DFT results

formula	symmetry	case	functional	(-/2-) charge transition level above the VBM [eV]	(-/2-) charge transition level below the CBM [eV]
15R-silicon carbide	R3m	Ni$_{\mathrm{Si}}$ defect, Wyckoff site 3a, x = 0, y = 0, z = 0	r2SCAN with HSE06 band edges	2.66	0.19